## Cs4Te3Se3 (P1, #1)
WC results
remark: doubtful: it includes the strain energy of another functional's geometry
ΔE_mix vs. Cmc21 Cs2Te3 and Cmc21 Cs2Se3: -35.12 meV atom⁻¹